optB88-vdW//r2SCAN+rVV10 predicts that the reaction OH* + triazole → C2H2N3* + H2O (triazole = 1,2,4-triazole) on SiOCH model surface of methylated a-SiO2 (2.8 Si-CH3/nm², 1.4 OH/nm²) (1.45 nm² cell) (remark: r2SCAN+rVV10 missed its lab check on barriers; one patch of a glass that a learned potential made; the slab may have a lower form) has an activation barrier (from the adsorbed state) of 1.49 eV and a transition-state energy (relative to the separated reactants) of 0.38 eV.
optB88-vdW//r2SCAN+rVV10 gives the reaction Mo(cht)(CO)3 → Mo(cht)(CO)2* + CO (Mo(cht)(CO)3 = tricarbonyl(cycloheptatriene)molybdenum) on Si(100) (2×1) reconstructed surface with every dimer atom capped by one H (1.18 nm² cell) (remark: r2SCAN+rVV10 missed its lab check on barriers) an activation barrier (from the adsorbed state) of 1.53 eV and a transition-state energy (relative to the separated reactants) of 0.82 eV.